Ti2Rh(110) slab in I4/mmm, 10.7 Å thin film
functional: r2SCAN meta-GGA
⟨d_NN⟩: 2.600 Å
vertical distance between the film's topmost and bottommost nuclei: 8.580 Å
shortest interatomic distance d_min: 2.571 Å

PtCu3 in Pm-3m, (111) surface, 10.6 Å film
functional: r2SCAN meta-GGA
⟨d_NN⟩: 2.583 Å
vertical distance between the film's topmost and bottommost nuclei: 8.481 Å
shortest interatomic distance d_min: 2.562 Å

AgCuSnTe3 in P21/m, (010) surface, 8.6 Å film
functional: GGA-PBEsol
⟨d_NN⟩: 2.646 Å
vertical distance between the film's topmost and bottommost nuclei: 7.517 Å
shortest interatomic distance d_min: 2.477 Å

Sr3Al2Ge4(110) slab in C2/m, 3.9 Å thin film
functional: r2SCAN meta-GGA
⟨d_NN⟩: 2.657 Å
vertical distance between the film's topmost and bottommost nuclei: 3.096 Å
shortest interatomic distance d_min: 2.429 Å

Au8In2Ge(001) slab in Immm, 11.8 Å thin film
functional: r2SCAN meta-GGA
⟨d_NN⟩: 2.701 Å
vertical distance between the film's topmost and bottommost nuclei: 10.51 Å
shortest interatomic distance d_min: 2.594 Å

RbKNaSb(110) slab in F-43m, 8.6 Å thin film
functional: HSE06 hybrid DFT
⟨d_NN⟩: 3.345 Å
vertical distance between the film's topmost and bottommost nuclei: 9.025 Å
shortest interatomic distance d_min: 3.201 Å

BaSrPtSi(11-20) slab in R3m, 4.3 Å thin film
functional: r2SCAN meta-GGA
⟨d_NN⟩: 2.703 Å
vertical distance between the film's topmost and bottommost nuclei: 2.669 Å
shortest interatomic distance d_min: 2.361 Å

InAu2SbBi2(11-20) slab in R3m, 9.4 Å thin film
functional: GGA-PBEsol
⟨d_NN⟩: 2.815 Å
vertical distance between the film's topmost and bottommost nuclei: 7.305 Å
shortest interatomic distance d_min: 2.737 Å